Calculated properties

crystal, theory, E_ads of intact H2O with the calculation's own functional [eV], dissociative adsorption energy of H2O (adjacent fragments) with the functional used in this run [eV]
cubic MgO2(100), r²SCAN, -0.92, 0.07